Cl-loss channel forming GaH⁻ in DEA to gaseous GaHCl by B2GP-PLYP-D3(BJ)//ωB97X-D3(BJ) (remark: not checked against measurements) -> thermochemical threshold energy at 0 K 2.86 eV
gas-phase dissociative electron attachment e⁻ + GaMe2(StBu) → GaMe(StBu) + CH3⁻ by r2SCAN-D4//ωB97X-D3(BJ) (remark: not checked against measurements) -> thermochemical threshold energy at 0 K 3.00 eV
the gas-phase dissociative electron attachment e⁻ + SnHCl3 → SnHCl2⁻ + Cl by PBE0-D3(BJ)//ωB97X-D3(BJ) (remark: not checked against measurements) -> thermochemical threshold energy at 0 K 0.51 eV
dissociative attachment of a free electron to an isolated WH molecule to form W⁻ and H by CCSD(T)//ωB97X-D3(BJ) (remark: not checked against measurements) -> thermochemical threshold energy at 0 K 1.71 eV